DFT results

rev-vdW-DF2+SOC gives CoAu5 (space group P4/mmm) (-0.75% biaxial strain in the (001) plane) a computed electronic band gap of 0.0 eV.
HSE06 predicts that Se2 Te6 Ti1 Zr3 (space group P2/m) has a computed electronic band gap of 0.0 eV.
r2SCAN+rVV10 predicts that Heusler UNi2In (+3.6% biaxial strain in (001), no Poisson relaxation) has a computed electronic band gap of 0.0 eV. In experiments on unstrained UNi2In (MnCu2Al type, Fm-3m), the band gap is 0 eV (a metal, no gap).
HSE06 gives Ni1 Pt3 Te4 (space group Fmmm) a computed electronic band gap of 0.0 eV.
HSE06 predicts that W2IrAg (space group Pmm2) (at 4 GPa) has a computed electronic band gap of 0.0 eV.
HSE06 gives Al1 Ca2 O6 Ta1 (space group Fm-3m) a computed electronic band gap of 5.2 eV.
r2SCAN+D3(BJ) predicts that Ga6 S3 Se2 Te1 (space group P3m1) has a computed electronic band gap of 0.5 eV.
HSE06 predicts that As4 Hg1 In4 Te1 (space group R3m) has a computed electronic band gap of 0.0 eV.
LDA gives 8H-SiC (space group P63mc) (-1.6% (11-20) biaxial strain) a computed electronic band gap of 1.5 eV. In experiments on unstrained SiC (8H, P63mc), the band gap is 2.86 eV (indirect, exciton gap).
WC predicts that BaTiS4 (space group C2/c) has a computed electronic band gap of 1.3 eV.
DD-RSH-CAM gives Br3 C1 F1 (space group Pnma) (1.5 GPa) a computed electronic band gap of 6.2 eV.
HSEsol gives Pt8 Rh1 (space group I4/mmm) (uniaxial strain ∥ [001]: -0.75%) a computed electronic band gap of 0.0 eV.